DFT results

r2SCAN+rVV10 gives the band of the bend of GeH bonded to three Si (2 modes per cell) at the reacting site before the step Cl* + H* → HCl(g) (at the two atoms of one dimer (Si-Cl and Ge-H)) on otherwise clean Si(001)-(2×1) surface (2.4 nm² supercell) (remark: not checked against measurements; this method's intensities are noisy on Si and Ge, and weak ones by twofold or more) an IR band intensity per simulation cell (electric field along the surface normal) of 4.2 km/mol.